DFT results

Ti4MoAl3 [Cm, no. 8], (100)-plane biaxial strain: -3%, cell clamped out of plane
functional: GGA-PBE
D(E) averaged from about 0.2 eV below to about 0.2 eV above E_F: 0.757 states/eV per atom

sinoite (Si2N2O)
functional: GGA-PBE
m_e*: 0.46 m_0